Pt$_2$SnTiS$_8$ [P3m1, #156], neutral vacant platinum site (site 2 of 2), supercell size: 36 atoms by r²SCAN -> total spin magnetic moment of the cell 2.001 Bohr magnetons, largest local magnetic moment (spin contribution) 0.442 Bohr magnetons
MoTi$_3$C$_3$N (11$\bar{2}$0) surface [R3m, #160], 6.0 Å thick by r2SCAN+SOC -> vacuum work function 3.77 eV
TlBeCl$_3$ (001) surface [C2/m, #12], 10.5 Å thick by PBEsol -> calculated minimum vertical band gap 4.066 eV
Mo$_3$V [Immm, #71] by PET-MAD-S 1.6 (machine-learned potential) (remark: without LO-TO splitting) -> top zone-centre optical mode 250 cm-1
NbNiSi [P4/nmm], In substituting for Si, 1 in 8 by PET-OMAD-S (machine-learned potential) (remark: doubtful: the cell isn't fully relaxed) -> energy of substitution 3.01 eV
Fe5Ni7 [C2/m], (100) surface, 15.8 Å film by PBEsol -> density of states within about 0.2 eV of the Fermi energy 0.922 states/eV per atom, spin polarization near the Fermi level -62.27 %, largest local magnetic moment (spin contribution) 2.994 Bohr magnetons
B11 AuTi, platinum on the titanium site, 1-in-16 replacement by LDA (remark: doubtful: it includes the strain energy of another functional's geometry) -> energy of substitution 0.51 eV
InFe$_7$N$_2$ [Fm$\bar{3}$m, #225] by r²SCAN -> density of states within about 0.4 eV of the Fermi energy 0.663 states/eV per atom, spin polarization near the Fermi level -74.05 %, largest local magnetic moment (spin contribution) 3.172 Bohr magnetons
SnLaMg [P6$_3$/mmc, #194], silver on the magnesium site, 1-in-12 replacement by mBEEF (remark: doubtful: it includes the strain energy of another functional's geometry) -> energy of substitution -0.26 eV
AuAg$_5$La$_2$Ca [Amm2, #38] by r2SCAN+D4+SOC -> density of states within about 0.4 eV of the Fermi energy 0.625 states/eV per atom
PdBi$_2$ [Pa$\bar{3}$, #205], lead on the bismuth site, 1-in-16 replacement by optB86b-vdW -> density of states within about 0.4 eV of the Fermi energy 0.513 states/eV per atom
BiPtSb (001) surface [P2$_1$3, #198], 6.6 Å thick by PBEsol -> E$_{vac}$ − E$_{VBM}$ 4.40 eV